Calculated properties

When Ag on B's site in cubic BAs (space group F-43m) is calculated with DD-RSH-CAM, the highest stable charge is 1 e and the lowest stable charge is -2 e.
We ran PBEsol on r2SCAN geometries on substitutional silicon on the nitrogen site in NTa (space group P-62m) (remark: not checked against measurements; may not be converged with the cell's size) and found that its solution energy (against bulk Si and N2) is 6.45 eV.
When a Ga atom (bonded to 5 O; 3.66 Å from the defect) at interstitial H (charge -1; as H on metal; nearest metals In at 1.7 Å, In at 3.0 Å, Ga at 3.1 Å, Ga at 3.3 Å and Ga at 3.6 Å) in In-Ga-Zn oxide (amorphous, 2:3:1 metal atomic ratio) is calculated with HSE06 on r2SCAN geometries (remark: such values missed their lab check; a learned potential made the glass; usually not the lowest form at this charge), the quadrupole coupling C_Q of ⁷¹Ga is -7.8 MHz.
When a pair made of a substitutional aluminum dopant and a carbon interstitial in cubic diamond (C) (charge -2, spin 1/2, about Cs symmetry, nucleus: C with 3 C at 1.32 to 1.40 Å, part of the defect and with the most spin) is calculated with DFT-HSE06, the isotropic ¹³C hyperfine coupling a is 79.1 MHz, the axial ¹³C hyperfine coupling b (A∥ = a + 2b) is 77.5 MHz, the net spin on the atom (in its Voronoi cell) is 0.655 electrons, the net s spin on the atom (in its PAW sphere) is 0.025 electrons and the net p spin on the atom (in its PAW sphere) is 0.418 electrons.
We ran transition-state theory on RPBE with r2SCAN+rVV10's prefactor on one adsorbed Zr atom on an Os(0001) substrate (remark: the same calculation in r2SCAN+rVV10 missed its lab check on barriers) and found that its rate per path of hopping in the easiest direction (25 °C) is 570000 s⁻¹, its rate per path of hopping in the easiest direction (100 °C) is 1.2e+07 s⁻¹, its rate per path of hopping in the easiest direction (250 °C) is 4.1e+08 s⁻¹ and its rate per path of hopping in the easiest direction (400 °C) is 2.9e+09 s⁻¹.
We ran RPBE on r2SCAN geometries on Ni migration by the vacancy mechanism in NbSi2 (space group P6222) (on Si's site, paired with a vacancy of Si, rich limits set by the pure elements or spontaneous vacancies, ignoring other compounds) (remark: the same calculation in r2SCAN missed its lab check; diffusion in real samples may be far faster) and found that its activation energy of diffusion with equilibrium vacancies (Nb-rich) is 2.22 eV and its activation energy of diffusion with equilibrium vacancies (Si-rich) is 3.01 eV.
We ran DFT-HSE06 on a pair made of substitutional silicon on the gallium site and a missing gallium atom in GaN (net spin 2 μB at charge 0 and 1 μB at charge -1) (remark: the spin is unsure) and found that its transition level above valence band (0/-1) is 1.48 eV and its transition level below conduction band (0/-1) is 1.73 eV.
We ran DFT-r2SCAN on interfacial Br in the Cu(111)/N-TiN(111) coincidence interface (N-terminated TiN) (one solute atom per 0.66 nm², matched at 4:3 surface cells, rotated by 30°, TiN strained by -2.4% and -2.4%) (remark: not checked against measurements; an idealized interface, with no sites tried inside the TiN) and found that its free-surface segregation energy from a substitutional site in bulk Cu (negative if bound) (solute on the TiN fracture surface) is -4.04 eV.
We ran ωB97X-D3(BJ) on the gas-phase proton-transfer reaction Si(CH3)4 + HBr → SiBr(CH3)3 + CH4 and found that its Si-C distance (reacting bond in the first reactant) is 1.88 Å, its Si-C Mayer bond order (reacting bond in the first reactant) is 1.12, its Hirshfeld charge on the Si in the first reactant is 0.39 e, its H-Br distance (reacting bond in the second reactant) is 1.42 Å and its H-Br Mayer bond order (reacting bond in the second reactant) is 0.99.
We ran r2SCAN-D4/SMD//B3LYP-D4 on the aqueous cleavage of the Si-H bond of SiH(SiH3)(OH)-H (a cluster model of silicon) by HF (3 further explicit waters, etchant at 1 mol/L, associative path) (remark: this method missed its lab check) and found that its Gibbs energy of the reactant complex relative to the separated reactants (25 °C) is 16.3 kJ/mol, its Gibbs energy of the intermediate relative to the separated reactants (adduct, 25 °C) is 47.6 kJ/mol, its Gibbs energy of the second transition state relative to the separated reactants (Si-H breaks and H transfer, 25 °C) is 44.8 kJ/mol and its Gibbs energy of the product complex relative to the separated reactants (25 °C) is -74.3 kJ/mol.
We ran optB88-vdW//rev-vdW-DF2 on the reaction AlH3(N(CH3)3)* → AlH3* + N(CH3)3* on Al-terminated RuAl(100) precovered with 2.5 Me-amd per nm² (1.61 nm² cell, Me-amd: N,N'-dimethylacetamidinate) (remark: the same calculation in rev-vdW-DF2 missed its lab check on clean surfaces' barriers; only an estimate, as no saddle converged; the clean surface's cell may differ in width) and found that its energy of the transition state less that on the clean surface, both relative to the gas is 0.09 eV.
We ran TASK on r2SCAN geometries on heavily doped AlP (F-43m) with 3.12% substitution of Al by C ([C] = 7.6×10²⁰ cm⁻³) (periodic array of neutral dopants, at the undoped r2SCAN lattice, no spin-orbit coupling) (remark: not checked against measurements) and found that its share of the conduction band edge on C is 3.5 % and its spin splitting of the conduction band edge (minority minus majority) is 0.055 eV.
We ran DFT-HSE06 on substitutional manganese on the magnesium site in MgO (charge 0, spin 5/2, about Oh symmetry, nucleus: Mg with 6 O at 2.06 to 2.11 Å, 4.22 Å from the atom with the most spin, mean of 6 alike) (remark: the isotropic part lacks core polarization) and found that its isotropic ²⁵Mg hyperfine coupling a is -0.40 MHz and its axial ²⁵Mg hyperfine coupling b (A∥ = a + 2b) is -0.09 MHz.
When a Cl atom (bonded to Hf; one of 2 alike) of intact adsorbed HfCl4 on bare Si0.5Ge0.5(100), with buckled dimers (p(2×2)) (coverage 0.82 per nm²) is calculated with r2SCAN on r2SCAN+rVV10 geometries (remark: one random arrangement of the alloy; less sure, as electrons probably drifted into a level that the hole pulls down), the Bader charge of Cl (with the core hole, counting its charge) is 0.08 e and the adsorbate's gain of Bader electrons with the core hole (which overstates the charge transfer) is 0.38.
We ran B3LYP-D4/C-PCM on HF-mediated Si–O bond scission in the SiO2 model cluster Si(OH)F2-OSiH3 in water (1 further explicit water, etchant at 1 mol/L, associative path) (remark: this method missed its lab check) and found that its Gibbs energy rise at 25 °C (between the two points that set ωB97M-V's barrier) is 60.9 kJ/mol.
When a C atom (bonded to 3 H and Si) of intact adsorbed SiMe3Cl on AlN(0001) slab with three F adatoms per four first-layer Al atoms (coverage 1.00 per nm²) is calculated with HSE06 ΔSCF on r2SCAN+rVV10 geometries (remark: its lab check passed, but had no case like this; the slab has an unscreened polarization field; the slab's own field lowers the top's lines by roughly 0.55 eV against the substrate's; at best metastable, as a reacted form is lower; a bond of the surface opens), the core-level C 1s binding energy (from the vacuum level of the adsorbate-free surface, calibrated to one measured line) is 290.77 eV.
We ran DFT-HSE06 on substitutional zinc on the indium site in bixbyite In2O3 (on the In site with 6 O neighbours at a mean 2.19 Å, net spin 2 μB at charge +1 and 1 μB at charge 0) (remark: the same atoms are lower as another defect) and found that its mass-weighted displacement ΔQ between the charge states (+1/0) is 3.14 amu^½ Å and its largest displacement of an atom between the charge states (+1/0) is 0.27 Å.
When a C atom (in CH3Ga; bonded to 3 H and Ga) of reacted GaMe3 (split into CH3Ga (on Pd) and 2 × CH3 (on Pd)) on bare Pd(111) (coverage 0.95 per nm²) is calculated with r2SCAN ΔSCF on r2SCAN+rVV10 geometries (remark: not checked against measurements; other products may be lower), the core-level C 1s binding-energy shift (relative to C bonded to 3 H and Ga in gaseous GaMe3, after adding the adsorbate-free surface's work function) is -0.74 eV, the initial-state part of the C 1s shift (relative to C bonded to 3 H and Ga in gaseous GaMe3, after adding the adsorbate-free surface's work function) is 1.51 eV and the final-state (screening) part of the C 1s shift (relative to C bonded to 3 H and Ga in gaseous GaMe3, after adding the adsorbate-free surface's work function) is -2.25 eV.
When substitutional sodium on the gallium site in beta-Ga2O3 (space group C2/m) (on the Ga site with 6 O neighbours at a mean 2.00 Å, net spin 0 μB at charge 0 and 1 μB at charge -1) is calculated with DFT-HSE06 (remark: a lower electronic state was found; such values missed their lab check), the relaxation energy (charge 0, from the geometry of charge -1) is 2.26 eV.
We ran binary-encounter-Bethe (BEB) theory on G0W0 levels//ωB97X-D3(BJ) on gaseous AlH2(CF3) (name: dihydrido(trifluoromethyl)aluminium) (remark: not checked against measurements) and found that its total electron-impact ionization cross section at 12 eV is 0.0152 Å², its total electron-impact ionization cross section at 15 eV is 0.525 Å², its total electron-impact ionization cross section at 20 eV is 2.07 Å², its total electron-impact ionization cross section at 30 eV is 4.84 Å², its total electron-impact ionization cross section at 50 eV is 7.43 Å² and its total electron-impact ionization cross section at 70 eV is 8.32 Å².
When the Si(NHSiH3)(OH)2-NHSiH3 + NH4⁺/HF2⁻ reaction in water (Si–N cleavage, silicon nitride cluster model) (3 further explicit waters, etchant at 1 mol/L, its parts already together, associative path) is calculated with ωB97M-V/SMD//B3LYP-D4 (remark: this method missed its lab check), the electronic energy of the product complex relative to the separated reactants is -92.2 kJ/mol.
When CH2OH* on Rh(111) at an acac precoverage of 1.3 nm⁻² (1.57 nm² cell, acac: acetylacetonate) is calculated with rev-vdW-DF2 (remark: this method missed its lab check on clean surfaces), the formation energy (against CH4(g), H2O(g) and H2(g)) is 0.89 eV.
When a shorted capacitor of wurtzite Al0.67Sc0.33N (0001) between Pt(111) electrodes (8 cation planes thick, ordered alloy with zigzag chains of the rarer cation, fcc Pt strained to fit the film, abrupt single-domain model, polarized from bottom to top, with one added H atom in the layer of cation plane 7 from the bottom, one per 55 Å², neutral cell) is calculated with PBEsol with a finer k-mesh on r2SCAN+rVV10 geometries (remark: not checked against measurements), the formation energy of the added H (relative to H2 at 0 K, uncorrected) is 0.13 eV.
When an O atom (of a hydroxyl; neighbours In at 2.07 Å (which has 5 O), In at 2.15 Å (6 O); H at 0.989 Å; 0.99 Å from the defect) at interstitial H (charge +1; as a hydroxyl; nearest metals Zn at 2.4 Å, In at 2.6 Å, In at 2.7 Å, In at 2.7 Å and Zn at 3.0 Å) in amorphous ternary oxide containing indium and zinc in a mole ratio of 2 to 1 (1 eV broadening, energy scale calibrated to ZnO's measured peak) is calculated with r2SCAN with a full core hole (remark: such values missed their lab check; a learned potential made the glass; includes a lasting rearrangement of the glass), the onset of the O K-edge absorption (where the cross-section reaches 0.25 Mb) is 533.65 eV, the centroid of the O K-edge absorption (over 528 to 548 eV) is 539.20 eV, the peak energy of the O K-edge absorption (1st of 2 peaks) is 535.5 eV and the peak energy of the O K-edge absorption (2nd of 2 peaks) is 538.1 eV.
When an In atom (bonded to 6 O; to 5 O without the defect; 2.78 Å from the defect) at interstitial H (charge +1; as a hydroxyl; nearest metals Zn at 2.3 Å, In at 2.5 Å, In at 2.6 Å, In at 2.8 Å and In at 2.9 Å) in amorphous ternary oxide containing indium and zinc in a mole ratio of 1 to 2 is calculated with LAK on r2SCAN geometries (remark: such values missed their lab check, which had only other elements; a learned potential made the glass), the quadrupole coupling C_Q of ¹¹⁵In is -344 MHz.
When dissolved Y in Al3Ni2 (space group P-3m1) (rich limits set by the pure elements or spontaneous vacancies, ignoring other compounds) is calculated with optB86b-vdW on r2SCAN geometries (remark: the same calculation in r2SCAN missed its lab check; this route is in doubt), the equilibrium activation energy of diffusion by Ni vacancies, from its most stable site (Ni-rich) is 6.23 eV, the equilibrium activation energy of diffusion by Al vacancies, from its most stable site (Ni-rich) is 2.31 eV, the equilibrium activation energy of diffusion by Ni vacancies, from its most stable site (Al-rich) is 2.11 eV and the equilibrium activation energy of diffusion by Al vacancies, from its most stable site (Al-rich) is 3.34 eV.
When the reaction Si3H8(g) → Si2H5* + SiH3* (dissociative adsorption; Si2H5 goes to the Ge atom and SiH3 to the Sn atom) at neighbouring atoms of two dimers in one row (bare Ge and bare Sn) on Ge(001)-(2×1):H surface, apart from the reacting sites (2.56 nm² cell) is calculated with r2SCAN+rVV10, the zero-point correction to the activation barrier (from the adsorbed state) is 0.01 eV, the zero-point correction to the transition-state energy (relative to the separated reactants) is 0.02 eV, the zero-point correction to the adsorption energy before reaction is 0.01 eV and the zero-point correction to the reaction energy (from the separated reactants to the product) is 0.05 eV.
We ran DD-r2SCAN on a pair made of a missing gallium atom and an interstitial hydrogen atom in AsGa (net spin 1 μB at charge -1 and 0 μB at charge -2) (remark: such barriers missed their lab check, and real ones can be far lower) and found that its classical capture barrier from the configuration-coordinate curves (electron capture at charge -1) is 0.72 eV, its Marcus capture barrier (electron capture at charge -1) is 1.14 eV and its Marcus capture barrier (hole capture at charge -2) is 0.27 eV.
When a pair made of substitutional beryllium on the gallium site and an interstitial hydrogen atom in GaSb (in its lowest form at each charge) is calculated with DD-r2SCAN (remark: not checked against measurements), the relaxation volume (charge 0) is -1.5 Å³, the slope of the formation energy with tensile biaxial strain in the (001) plane (charge 0) is 6 meV/%, the slope of the formation energy with tensile strain under uniaxial stress along [110] (charge 0, minimum over orientations) is -4 meV/% and the slope of the formation energy with tensile strain under uniaxial stress along [110] (charge 0, maximum over orientations) is 10 meV/%.
When N migration toward the interior of molybdenum at its stepped (321) surface (the most weakly bound atom of an adsorbed layer of 10.8 N atoms/nm² (6 per cell), with the others left on the surface, from its most stable site up to 2.15 Å deep to that 2.15 to 4.3 Å deep) is calculated with rev-vdW-DF2 (remark: not checked against measurements; metastable, as a structure with another adatom moved lies lower; a whole plane shifted sideways, so it may depend on the slab's size), the overall barrier (without zero-point energy) is 1.86 eV, the zero-point correction to the barrier is -0.03 eV and the rate prefactor (300 °C) is 7.9e+12 s⁻¹.
We ran HISS on substitutional zinc on the titanium site in rutile O2Ti (net spin 1 μB at charge -1 and 0 μB at charge -2) (remark: one charge is never the lowest (negative U); depends on the cell's size; such barriers missed their lab check, and real ones can be far lower) and found that its classical capture barrier from the configuration-coordinate curves (electron capture at charge -1) is 0.55 eV.
We ran BEEF-vdW on rev-vdW-DF2 geometries on an ordered monolayer of the carboxylic acid C13H10O2 (R-COOH → RCOO* + H*, R = biphenyl-4-yl, H* on a surface anion) on adsorbate-free monoclinic HfO2(001) surface (remark: this kind of calculation missed its lab check; at one density or more, includes a rearrangement of the surface) and found that its packing density with the lowest energy per molecule (out of 2.53 and 3.79) is 2.53 molecules/nm².